Simulation summary

With r2SCAN+rVV10 on rev-vdW-DF2 geometries, we obtain for an ordered monolayer of the carboxylic acid C13H26O2 (R-COOH → RCOO* + ½ H2, R = dodecyl) on pristine (100) face of TiN (3.74 molecules per nm², 1 per cell) (remark: not checked against measurements) an average reaction energy per adsorbate (uncoated surface and gas as reference, negative = favourable) of -3.48 eV and a surface work function prior to functionalisation of 2.80 eV.
With rev-vdW-DF2, we obtain for an ordered monolayer of the carboxylic acid C7HF5O2 (R-COOH → RCOO* + ½ H2, R = pentafluorophenyl) on bare (111)-oriented copper surface (3.04 molecules per nm², 1 per cell) (remark: not checked against measurements) an average reaction energy per adsorbate (uncoated surface and gas as reference, negative = favourable) of -0.94 eV, a monolayer formation energy per unit area from the uncoated surface and the gas (negative if favourable) of -2.9 eV/nm² and a surface work function prior to functionalisation of 5.05 eV.
With optB88-vdW on rev-vdW-DF2 geometries, we obtain for an ordered monolayer of the amine C10H6F17N (R-NH2 → RNH2*, R = 1H,1H,2H,2H-perfluorodecyl) on bare (001) surface of the monoclinic polymorph of HfO2 (3.79 molecules per nm², 1 per cell) (remark: not checked against measurements) an average reaction energy per adsorbate (uncoated surface and gas as reference, negative = favourable) of -2.73 eV.
With r2SCAN+rVV10 on rev-vdW-DF2 geometries, we obtain for an ordered monolayer of the alkyne C6H10 (R-C≡CH → RCC* + ½ H2, R = butyl) on bare (110)-oriented molybdenum surface (4.77 molecules per nm², 1 per cell) (remark: not checked against measurements) an average reaction energy per adsorbate (uncoated surface and gas as reference, negative = favourable) of -3.88 eV and a surface work function prior to functionalisation of 4.76 eV.
With rev-vdW-DF2, we obtain for an ordered monolayer of the sulfonic acid C12H26O3S (R-SO3H → RSO3* + ½ H2, R = dodecyl) on bare (110)-oriented tungsten surface (4.04 molecules per nm², 2 per cell) (remark: not checked against measurements) an average reaction energy per adsorbate (uncoated surface and gas as reference, negative = favourable) of -3.36 eV, a monolayer formation energy per unit area from the uncoated surface and the gas (negative if favourable) of -13.6 eV/nm² and a surface work function prior to functionalisation of 5.07 eV.
Calculations on an ordered monolayer of the thiol C11H24OS (R-SH → RS* + H*, R = 11-hydroxyundecyl, H* on a surface anion) on pristine (111) face of Cu2O (4.84 molecules per nm², 3 per cell) with r2SCAN+rVV10 on rev-vdW-DF2 geometries (remark: not checked against measurements; a non-stoichiometric surface may be more stable; the molecules pull a cation off the surface, and may etch it) yield an average reaction energy per adsorbate (uncoated surface and gas as reference, negative = favourable) of -2.80 eV.
Calculations on an ordered monolayer of the phosphonic acid C12H27O3P (R-PO(OH)2 → RPO3* + H2, R = dodecyl) on bare (110)-oriented tantalum surface (4.35 molecules per nm², 1 per cell) with optB88-vdW on rev-vdW-DF2 geometries (remark: not checked against measurements) yield an average reaction energy per adsorbate (uncoated surface and gas as reference, negative = favourable) of -5.29 eV.
With rev-vdW-DF2, we obtain for an ordered monolayer of the carboxylic acid C9H18O2 (R-COOH → RCOO* + H*, R = octyl, H* on a surface anion) on bare (001) surface of the monoclinic polymorph of WO3 (3.69 molecules per nm², 2 per cell) (remark: not checked against measurements; protons moved, so the layer isn't quite the equation's product) an average reaction energy per adsorbate (uncoated surface and gas as reference, negative = favourable) of -1.87 eV and a monolayer formation energy per unit area from the uncoated surface and the gas (negative if favourable) of -6.9 eV/nm².